DFT results

According to LDA, w-Zn$_{0.67}$Mg$_{0.33}$O with 8.33% La and 4.17% compensating vacancies on the cation sublattice (stress-free, one quasi-random Zn26Mg16La4O48 cell, uniform polarization reversal through the layered hexagonal structure) (remark: not checked against measurements; includes an atom's hop to another site) has a c-axis spontaneous polarization, half the polarization change on switching of 83.1 μC/cm².